Computed values

TaSi2 (#180), Cu substitutional on Ta, rich conditions defined by equilibrium with the elemental solids or by vacancy formation energies falling to zero, other intermetallic or compound phases disregarded by RPBE on r2SCAN geometries (remark: not checked against measurements) → solution energy (Ta-rich, Cu from bulk Cu) 2.99 eV, solution energy (Si-rich, Cu from bulk Cu) 1.66 eV
gas-phase reaction GeMe3 → GeMe2 + Me by PBE0-D3(BJ) → Ge-C distance to the leaving ligand in the reactant 1.962 Å, total Wiberg-Mayer bond order to the leaving ligand 0.94, relaxed force constant of the bond that breaks 238 N/m, Bader charge on the leaving ligand in the reactant -0.37 e, electronic dissociation energy to unrelaxed fragments 277 kJ/mol
layered hexagonal AlN doped with 8.33 cat% Sc, held flat, in-plane lattice fixed to that of wurtzite (0001) at 0% biaxial strain, one Al44Sc4N48 special quasirandom structure by HSE06 on r2SCAN+rVV10 geometries (remark: not checked against measurements) → energy relative to the wurtzite film 375.8 meV per formula unit
the reaction cyclo[C(C(CH2)(CH3))CHCHC(CH2)CHCH]* + O* → cyclo[C(C(CH)(CH3))CHCHC(CH2)CHCH]* + OH* on Ru(0001) by r2SCAN+rVV10//rev-vdW-DF2 (remark: the same calculation in rev-vdW-DF2 missed its lab check) → activation barrier from the separately adsorbed reactants 1.71 eV
H-passivated Si(111), reaction H* + H* → H2(g) (recombinative desorption) at two neighbouring top atoms (Si-H and Si-H), 1.15 nm² supercell by r2SCAN+rVV10 (remark: this method missed its lab check on barriers) → activation barrier 2.43 eV, reverse barrier (from the adsorbed products) 0.14 eV, overall barrier (largest rise from any state to a later one, desorption included) 2.43 eV
hydroxylated α-cristobalite SiO2(101) (single silanols, 4.9 OH/nm²), surface O atom (bonded to Si, and to Hf of the adsorbate; 0.3 Å below the adsorbate-free surface's top heavy atom) beside the adsorbed product of the step O-Hf(C5H5)(NMe2)2* + H → O-Hf(C5H5)(NMe2)* + HNMe2 (earlier: HfCp(NMe2)3 binds at O-H and loses NMe2 as HNMe2), coverage 0.61 × 10¹⁴ cm⁻² by r2SCAN on r2SCAN+rVV10 geometries (remark: the product may have lower forms) → Bader charge of O (ground state) -1.48 e, Bader charge of O (with the core hole, counting its charge) -0.84 e
hydrogenated amorphous SiCN with 39 atomic percent hydrogen (simulated as Si36N22C28H54), reaction Si-N + H2O → Si-OH + H-N of one molecule with one Si-N bond, at a typical 1.72 Å bond making Si–N–Si angles of 120° and 127°, target Si bonded to 4 N, leaving N to 3 Si by transition-state theory on r2SCAN+rVV10 (remark: not checked against measurements; the glass is a bond-switching model; other bonds change too; the attacked bond doesn't fully break; no tunnelling or back reaction) → log10 of the prefactor in s⁻¹ (including the zero-point term, 900 °C) 10.6
vacancy-compensated Al-doped Pca2₁ ZrO2, Al on 6.25% of cation sites and vacancies on 1.56% of O sites, (001) epitaxial film, biaxial strain of +1%, alloy modelled by one Zr30Al2O63 SQS, spatially uniform switching by oxygen transit through the metal planes, via Pbcm by r2SCAN+rVV10 (remark: not checked against measurements) → switching barrier 143.0 meV per formula unit, energy of the reversed state relative to the start, with the dopants left in place 14.7 meV per formula unit, spontaneous polarization (half the charge switched along c) 74.9 μC/cm²